[PBEsol] Sc2CoAl (P4/mmm): lowest optical phonon at the zone centre (negative if imaginary) = 152.9 cm⁻¹